crystal & system & method & remark & vertical level above valence band of Si0.75Ge0.25 (charge -1 to -2) [eV] & relaxation energy after the vertical transition (charge -1 to -2) [eV] & mass-weighted displacement ΔQ between the charge states (-1/-2) [amu^½ Å] \\
\hline
interstitial O near SiO2 on Si-strained Si0.75Ge0.25(001) & 0.8 Å into Si0.75Ge0.25 from interface 2, Si coordination 2 (charge 0) and 2 (charge -2) & DFT-HSE06 & one site in one model; a metastable level; its rebonding leaves an atom further out short of a bond; this method missed its lab check & 0.76 & 0.35 & 2.7 \\